Computed values

Formula & Symmetry & Functional & Calculated VBM–CBM gap [eV] \\
\hline
Zr3NbN3 & Cmcm & HSE06 hybrid DFT & 0.00 \\
LaAsO3 & P21/c & HSE06 hybrid DFT & 4.92 \\